Simulation summary

[r²SCAN] BaCa3Cu (Pm-3m): magnetic moment = 0.04 Bohr magnetons per atom
[r²SCAN+U] rhombohedral Cs2Cu3CrF12 (R-3m): magnetic moment = 0.07 Bohr magnetons per atom
[r²SCAN] rhombohedral Rb3Mn2H9 (R-3c): magnetic moment = 0.00 Bohr magnetons per atom
[r²SCAN+U] orthorhombic CaYMn2O6 (Pmn21): magnetic moment = 0.70 Bohr magnetons per atom